With r2SCAN+U, we obtain for MnVO₄ [P2₁] a shear modulus of 51 GPa and a Young's modulus (Y) of 132 GPa.
Calculations on Ta₂NiH₃ [Pna2₁] with DFT-r2SCAN yield a shear modulus of 89 GPa and a Young's modulus (Y) of 235 GPa.
Experiment gives CdTe (F-43m) a shear modulus of 13.9 GPa (polycrystal) and a Young's modulus of 37.3 GPa. Calculations on CdTe [Pm3̄n] with r2SCAN+rVV10 yield a shear modulus of 7 GPa and a Young's modulus (Y) of 20 GPa.
With r2SCAN+rVV10, we obtain for RbCaSb [P4/nmm] a shear modulus of 10 GPa and a Young's modulus (Y) of 26 GPa.
Calculations on Co3Ga2Al2 [R-3m] with DFT-r2SCAN yield a shear modulus of 79 GPa and a Young's modulus (Y) of 199 GPa.
Calculations on Fe₃CoSb₄ [P2/m] with DFT-r2SCAN yield a shear modulus of 52 GPa and a Young's modulus (Y) of 128 GPa.
Calculations on RhOF [Pmn2₁] with DFT-r2SCAN yield a shear modulus of 61 GPa and a Young's modulus (Y) of 161 GPa.
Calculations on MnB2 [R-3m] with DFT-r2SCAN yield a shear modulus of 185 GPa and a Young's modulus (Y) of 417 GPa.
Calculations on Ba₂TiO₄ [I4/mmm] with DFT-r2SCAN yield a shear modulus of 58 GPa and a Young's modulus (Y) of 148 GPa.
With r2SCAN+U, we obtain for Fe₃MoO₆ [Cm] a shear modulus of 55 GPa and a Young's modulus (Y) of 147 GPa.
With DFT-r2SCAN, we obtain for Lu₁₃Co₁₈H₂₄ [P4/mmm] a shear modulus of 57 GPa and a Young's modulus (Y) of 148 GPa.
Calculations on InOsO₄ [P2₁2₁2] with DFT-r2SCAN yield a shear modulus of 74 GPa and a Young's modulus (Y) of 199 GPa.
Calculations on Hf₃Se [Cmcm] with DFT-r2SCAN yield a shear modulus of 51 GPa and a Young's modulus (Y) of 134 GPa.
With DFT (LDA), we obtain for ZrTiVMn₃ [P6₃mc] a shear modulus of 36 GPa and a Young's modulus (Y) of 102 GPa.
Calculations on Zr3TaS8 [R-3m] with r2SCAN+rVV10 yield a shear modulus of 22 GPa and a Young's modulus (Y) of 57 GPa.
With DFT-r2SCAN, we obtain for BaCa₃TiAs₄ [P4̄3n] a shear modulus of 24 GPa and a Young's modulus (Y) of 62 GPa.
Calculations on Fe₆Ge₂Si [P6̄2m] with DFT-r2SCAN yield a shear modulus of 68 GPa and a Young's modulus (Y) of 180 GPa.
With DFT-r2SCAN, we obtain for Mn₉Ir₄Pd₇ [P4/m] a shear modulus of 83 GPa and a Young's modulus (Y) of 213 GPa.
Calculations on Ac₂Cu₂O₅ [Pbam] with r2SCAN+U yield a shear modulus of 61 GPa and a Young's modulus (Y) of 160 GPa.
Calculations on Cu15O12(AsO4)2 [C2/m] with DFT-r2SCAN yield a shear modulus of 34 GPa and a Young's modulus (Y) of 95 GPa.
Calculations on BaAl₈V₄O₁₇ [P6₃/mmc] with r2SCAN+U yield a shear modulus of 93 GPa and a Young's modulus (Y) of 235 GPa.
With r2SCAN+rVV10, we obtain for MnIn₂Te₃Se [Pmm2] a shear modulus of 12 GPa and a Young's modulus (Y) of 33 GPa.
Calculations on ErCoGe [P6̄2m] with DFT-r2SCAN yield a shear modulus of 66 GPa and a Young's modulus (Y) of 163 GPa.
With r2SCAN+U, we obtain for Na₂Ni₂(SO₄)₃ [C2/c] a shear modulus of 40 GPa and a Young's modulus (Y) of 100 GPa.
Calculations on Mo16Co13Si19 [Amm2] with DFT-r2SCAN yield a shear modulus of 147.8 GPa and a Young's modulus (Y) of 375 GPa.
Calculations on stannite-type CuZn₂InS₄ with DFT-r2SCAN yield a shear modulus of 31 GPa and a Young's modulus (Y) of 83 GPa.
With DFT-r2SCAN, we obtain for Mg₃Hf₅B₈ [P3̄m1] a shear modulus of 100.2 GPa and a Young's modulus (Y) of 242 GPa.
Calculations on Mn3SnC [Pm-3m] with DFT-r2SCAN yield a shear modulus of 62 GPa and a Young's modulus (Y) of 152 GPa.
Calculations on Tl₂PoTe₃ [P3̄m1] with r2SCAN+rVV10 yield a shear modulus of 15 GPa and a Young's modulus (Y) of 38 GPa.
With DFT-r2SCAN, we obtain for Tl2RaGeTe4 [P21/c] a shear modulus of 7 GPa and a Young's modulus (Y) of 19 GPa.
With DFT-r2SCAN, we obtain for cubic Sr₂Si [Fm3̄m] a shear modulus of 20 GPa and a Young's modulus (Y) of 49 GPa.
Calculations on TlGaSe₂ [Cc] with r2SCAN+rVV10 yield a shear modulus of 9 GPa and a Young's modulus (Y) of 26 GPa.